DFT results

Ca2SiO4 (001) surface in C2/c, #15, 14.9-Å-thick slab | r2SCAN meta-GGA | E_surf: 0.80 J/m^2